2-cation-layer free-standing (101̄0) slab of hexagonal wurtzite ZnO (P63mc), bare
functional: r²SCAN+rVV10
remark: not checked against measurements; the film left that phase as it relaxed, and what it became depends on the search
excess stress per face along the cell's 3.23 Å edge (positive if tensile): -1.97 N/m
excess stress per face perpendicular to the cell's 3.23 Å edge (positive if tensile): -2.45 N/m
magnitude of the shear excess stress per face along the cell's 3.23 Å edge: 0.00 N/m